Computed values

21.7 O per nm² adsorbed on fully H-capped Ge(111) (one H on every topmost Ge), 1.25 nm² supercell
functional: HSE06//r²SCAN+rVV10
remark: a rebuilt layer, which a real surface needn't reach; r2SCAN+rVV10 missed its lab check on level shifts
ΔE$_{vac}$ vs. the unmodified surface (referenced to the potential deep in the slab): 1.60 eV

AlN(10-10), with one OH on each top Al and one H on each top N, after replacing 2.2 OH per nm² by Br, 0.93 nm² cell
functional: RPBE//r²SCAN+rVV10
remark: the starting surface has a lower form
ΔE$_{vac}$ vs. the unmodified surface (referenced to the potential deep in the slab): 0.61 eV

TiO$_{2}$-terminated (001) surface of tetragonal SrTiO$_{3}$, bare before adsorbing 2.5 HBr per nm², 1.21 nm² supercell
functional: rev-vdW-DF2//r²SCAN+rVV10
remark: a rebuilt layer, which a real surface needn't reach
ΔE$_{vac}$ vs. the unmodified surface (referenced to the potential deep in the slab): 0.96 eV

reconstruction of the clean β-phase Si$_{3}$N$_{4}$ (0001) face, decorated with 12.0 chlorine adatoms per nm², 1.50 nm² supercell
functional: rev-vdW-DF2//r²SCAN+rVV10
remark: a rebuilt layer, which a real surface needn't reach
ΔE$_{vac}$ vs. the unmodified surface (referenced to the potential deep in the slab): 0.45 eV

bare InP(110) following oxygen adsorption, 2.0 × 10¹⁴ cm⁻² O added, 1.47 nm² supercell
functional: r²SCAN+rVV10
remark: a rebuilt layer, which a real surface needn't reach; this method missed its lab check on level shifts
ΔE$_{vac}$ vs. the unmodified surface (referenced to the potential deep in the slab): 0.01 eV

4H-SiC(000-1) terminated by one H per top-layer C atom, after adsorption of 8.1 H nm⁻², 0.98 nm² supercell
functional: HSE06//r²SCAN+rVV10
remark: a rebuilt layer, which a real surface needn't reach; on the hexagonally stacked one of this polytype's two terraces; r2SCAN+rVV10 missed its lab check on level shifts
ΔE$_{vac}$ vs. the unmodified surface (referenced to the potential deep in the slab): 0.60 eV

a rearranged form of amorphous SiO2 with OH, after adsorbing 2.8 HF per nm², 1.45 nm² cell
functional: rev-vdW-DF2//r²SCAN+rVV10
remark: a rebuilt layer, which a real surface needn't reach; one patch of a glass that a learned potential made
ΔE$_{vac}$ vs. the unmodified surface (referenced to the potential deep in the slab): 0.48 eV

hydroxylated MgO(111), with 13.1 bridging OH per nm², after adsorbing 1.1 HCl per nm², 0.92 nm² cell
functional: rev-vdW-DF2//r²SCAN+rVV10
ΔE$_{vac}$ vs. the unmodified surface (referenced to the potential deep in the slab): 2.27 eV

HF-modified GaN(0001) (5.7 HF adsorbed per nm², top Ga initially 75% OH-capped and 25% H$_{2}$O-capped), 1.05 nm² supercell
functional: HSE06//r²SCAN+rVV10
remark: a rebuilt layer, which a real surface needn't reach; the polar slab has an unscreened field; the starting surface has a lower form
ΔE$_{vac}$ vs. the unmodified surface (referenced to the potential deep in the slab): 0.85 eV

bare GaAs(110) following hydrogen adsorption, 8.9 × 10¹⁴ cm⁻² H added, 1.35 nm² supercell
functional: r²SCAN+rVV10
remark: this method missed its lab check on level shifts
ΔE$_{vac}$ vs. the unmodified surface (referenced to the potential deep in the slab): -0.23 eV

initially bare α-Al2O3(1-102), after adsorbing 0.8 HBr per nm², 1.22 nm² cell
functional: r²SCAN+rVV10
ΔE$_{vac}$ vs. the unmodified surface (referenced to the potential deep in the slab): 0.54 eV

initially bare α-MoO3(010), after adsorbing 1.5 HBr per nm², 1.29 nm² cell
functional: rev-vdW-DF2//r²SCAN+rVV10
remark: the slab may be too thin
ΔE$_{vac}$ vs. the unmodified surface (referenced to the potential deep in the slab): -0.04 eV

beta-phase Ga$_{2}$O$_{3}$(010), fluorinated and restructured, with terminal and bridging F, 2 F having replaced each of 2.2 O per nm², 1.37 nm² supercell
functional: RPBE//r²SCAN+rVV10
remark: a rebuilt layer, which a real surface needn't reach
ΔE$_{vac}$ vs. the unmodified surface (referenced to the potential deep in the slab): -0.16 eV

pristine rutile SnO$_{2}$(110) after substitution of 2 F for each of 4.7 O/nm², 1.29 nm² supercell
functional: HSE06//r²SCAN+rVV10
remark: sensitive to the slab's thickness
ΔE$_{vac}$ vs. the unmodified surface (referenced to the potential deep in the slab): 1.67 eV